First-principles data

r2SCAN run on cubic BaSnO3 [Pm-3m] finished: electronic part of the relative permittivity (εel) = 4.35, lowest optical phonon frequency at Γ = 132 1/cm, highest zone-centre vibrational frequency including the LO shift = 710 1/cm [expt.: electronic permittivity = 3.3 (single crystal, 298 K, flux-grown)]